| Crystal | Space group | Case | Theory | Remark | Result |
|---|---|---|---|---|---|
| V3AsTe3 | P63/m, No. 176 | (11-20)-oriented surface, terminated by half a plane of As, with V beneath | r2SCAN meta-GGA | - | outward relaxation of surface As atoms relative to the slab center -0.22 Å |
| tilasite (CaMg(AsO4)F) | - | Cl-on-O substitution, Wyck. 8f, x/a = 0.18, y/b = 0.44, z/c = 0.92 | r2SCAN with HSE06 band edges | - | 300 K emission peak width (FWHM) for capture of a VBM hole by the -1 charge state 0.78 eV |
| zincospiroffite (Zn2Te3O8) | - | vacancy on the Zn sublattice | r2SCAN with HSE06 band edges | further charges may be stable | charge-state transition level (2+/0) referenced to the VBM 0.76 eV; charge-state transition level (2+/0) under the CBM 3.99 eV; charge-state transition level (1-/2-) referenced to the VBM 1.54 eV; charge-state transition level (1-/2-) under the CBM 3.21 eV |
| Mg3TeSe2 | Cc, No. 9 | F-on-Te substitution | r2SCAN+rVV10 with HSE06 band edges | - | charge-state transition level (1+/0) referenced to the VBM 2.44 eV; charge-state transition level (1+/0) under the CBM 0.80 eV; charge-state transition level (0/1-) referenced to the VBM 2.69 eV; charge-state transition level (0/1-) under the CBM 0.56 eV |
| AgBSe2 | I-42d, No. 122 | As-on-Se substitution | r2SCAN with HSE06 band edges | - | charge-state transition level (0/1-) referenced to the VBM 0.95 eV; charge-state transition level (0/1-) under the CBM 1.67 eV |
| Ag2GeO3 | P212121, No. 19 | F-on-O substitution, position 4a, x/a = 0.15, y/b = 0.92, z/c = 0.96 | r2SCAN with HSE06 band edges | - | charge-state transition level (1+/0) referenced to the VBM 1.23 eV; charge-state transition level (1+/0) under the CBM 0.08 eV |
| WMnB | Pnma, No. 62 | (100)-oriented surface, B-terminated, with Mn beneath | r2SCAN meta-GGA | - | E_surf 3.35 J m⁻² |
| ordered ZnSe0.5S0.5 | P-4m2, No. 115 | F-on-S substitution, growth conditions giving the lowest defect formation energy | r2SCAN with HSE06 band edges | - | formation energy in the +1 charge state with the Fermi level at the valence band maximum -0.35 eV; formation energy in the 0 charge state with the Fermi level at the valence band maximum 2.15 eV; formation energy in the -1 charge state with the Fermi level at the valence band maximum 3.83 eV |
| CaLaAl3O7 | P21 | (100) surface, ending in Ca over half a plane of La and 2 O | r2SCAN meta-GGA | - | outward relaxation of surface Ca atoms relative to the slab center -0.82 Å |
| Ba3Ti4O9 | C2 | (100) surface, ending in Ba over Ti, from the bulk band edges | r2SCAN+U | - | EA 1.44 eV |
| CsOH·3H2O | P21/c, No. 14 | (100)-oriented surface, Cs-terminated, with O beneath, from the bulk band edges | r2SCAN+rVV10 | - | EA 0.45 eV |
| BiTaO4 | Pnna | interstitial Bi, in the growth that favours it most | r2SCAN with HSE06 band edges | further charges may be stable | formation energy in the +5 charge state with the Fermi level at the valence band maximum -6.12 eV; formation energy in the +4 charge state with the Fermi level at the valence band maximum -5.34 eV; formation energy in the +3 charge state with the Fermi level at the valence band maximum -4.42 eV; formation energy in the +2 charge state with the Fermi level at the valence band maximum -1.25 eV; formation energy in the +1 charge state with the Fermi level at the valence band maximum 1.60 eV |